First-principles data

orthorhombic Ta₆W₅Al intermetallic in Immm, (001) surface, 6.8 Å thick film / r2SCAN+rVV10 / surface energy γ: 3.53 J/m2
hexagonal BaPdO₃ (barium palladium oxide) in P6₃mc, (112̄0) surface, 11.3 Å thick film / r2SCAN / surface energy γ: 0.72 J/m2
orthorhombic Sc₃NiZn₂ intermetallic in Cmmm, (100) surface, 11.6 Å thick film / r2SCAN / surface energy γ: 1.33 J/m2
hexagonal KZnP (potassium zinc phosphide) in P6₃/mmc, (112̄0) surface, 4.0 Å thick film / PBEsol / surface energy γ: 0.54 J/m2